Computed values

Q: What does DFT (PBEsol) give for a substitutional phosphorus atom in silver (Ag) (Fm-3m, No. 225) (remark: this method missed its lab check)?
A: The hydrostatic strain-induced shift in formation energy at ΔV/V = -1.5% is -12 meV, the hydrostatic strain-induced shift in formation energy at ΔV/V = +1.5% is 12 meV, the formation energy shift under -2% in-plane biaxial strain on (111) is -20 meV, the formation energy shift under +2% in-plane biaxial strain on (111) is 28 meV, the ΔE^f (σ ∥ [100], ε = -1%) is -2 meV and the ΔE^f (σ ∥ [100], ε = +1%) is -1 meV.

Task: estimate the rev-vdW-DF2 with HSE06 band edges result for a substitutional phosphorus impurity at the indium site in wurtzite indium nitride (P6_3mc, No. 186) (each chemical potential set to the energy per atom of the pure element) (remark: an unsure finite-size correction; not checked against measurements).
Answer: midgap formation energy -2.90 eV and equilibrium charge state for a mid-gap Fermi level 2 e